Calculations on Ni2AuAg [#25] (-3% strain applied along the [100] axis) with DFT (PBEsol) yield an atomic volume of 13.7 Å³ per atom.
Calculations on AuBiS2 [#187] with HSE06 hybrid DFT yield a calculated direct band gap of 2.364 eV.
With r2SCAN meta-GGA, we obtain for WNbCSi [R3m] a mass per unit volume of 9.640 g cm⁻³, an average nearest-neighbor distance of 2.270 Å, a unit cell dimension a of 3.129 Å, a unit-cell edge length c of 19.31 Å and a ⟨d⟩ from the Nb site to its 3 NNs of 2.179 Å.
With PET-OMat-S (machine-learned potential), we obtain for CuTi4AlSe8 [F-43m] an atomic volume of 21.6 Å³ per atom.